Calculated properties

r²SCAN predicts that the (001) surface of Cu2CdGe3S8 in P-4 has an E_surf of 0.63 J m-2.
r²SCAN gives La3Ni4O12 in #167 a volume of 11.4 A^3/atom.
GGA-PBEsol predicts that K2HfSi3O9 in P63/m has a ΔEf of -2.90 eV atom⁻¹.
r²SCAN predicts that Cu2CdSiSe2S2 in C2 has a volume of 20.6 A^3/atom.